First-principles data

When tetragonal Cs3Rb2Cl3F2 in I4/mmm is calculated with HSE06, the computed direct gap Eg^dir is 5.88 eV and the computed fundamental gap including spin–orbit effects is 5.82 eV.

When tetragonal MnGaRhO6 in P42nm is calculated with r²SCAN+U, the density of electronic states at εF is 0.025 per eV per atom.

When orthorhombic LuAsSe in Pnma is calculated with r2SCAN, the C44 is 90.3 GPa, the C55 is 42.5 GPa and the C66 is 42.3 GPa.

When orthorhombic Sr6PdAu2 in Pnnm is calculated with r2SCAN, the average net Bader charge per Sr atom is 1.08 e, the average net Bader charge per Pd atom is -2.23 e and the average net Bader charge per Au atom is -2.14 e.

We ran r2SCAN on tetragonal U2Ni2Sn in P4/mbm and found that its volume per atom is 20 A^3/atom.

When monoclinic LiCl·2H2O in P21/c is calculated with r²SCAN+rVV10 shifted to the HSE06 gap, the E_onset (direct absorption, α = 1/μm) is 6.85 eV, the computed absorption onset energy minus bandgap is 0.05 eV, the E_onset (direct absorption, α = 10/μm) is 7.40 eV, the absorption coefficient at 589 nm from direct transitions is 0.00 per μm and the ideal PCE at 0.5 μm absorber thickness (direct transitions only) is 0.0 %.

When monoclinic ScCu3Ge2 in C2/m is calculated with r2SCAN, the resistivity × MFP, worst axis is 34.6 ×10⁻¹⁶ Ω m².

When monoclinic YNiCu11 in C2/m is calculated with r2SCAN, the Y 4d PDOS at EF (states/eV/Y atom) is 0.71, the Ni 3d PDOS at EF (states/eV/Ni atom) is 0.60 and the Cu 3d PDOS at EF (states/eV/Cu atom) is 0.11.